DFT results

[r2SCAN] polar orthorhombic (Pca21) Hf0.5Zr0.5O2 with Mg on 3.12% of the cation sites and compensating vacancies on 1.56% of the O sites, one Zr16Hf15MgO63 quasi-random supercell as a single-domain (111) film, equibiaxial strain of -1%, Voigt axes set with 1 on the long axis and 3 on the polarization vector counted from the fluorite structure (remark: not checked against measurements): elastic constant C11 = 379 GPa, elastic constant C22 = 398 GPa, elastic constant C33 = 396 GPa, elastic constant C23 = 133 GPa, elastic constant C13 = 116 GPa, elastic constant C12 = 148 GPa
[LC-ωPBE-D3(BJ)/SMD//B3LYP-D4] Si-N hydrolysis reaction, assisted by H2PO4⁻, in aqueous etching of silicon nitride (modeled as a Si(NH2)3-NH2 cluster), plus 3 explicit H2O, etchant conc. 1 M, proceeding associatively on a path other than the lowest found (remark: this method missed its lab check; ωB97M-V's Si-N barriers are far below those from measured etch rates): Gibbs energy of activation at 25 °C taken as the largest increase from the reactants or any preceding minimum = 40.4 kJ mol⁻¹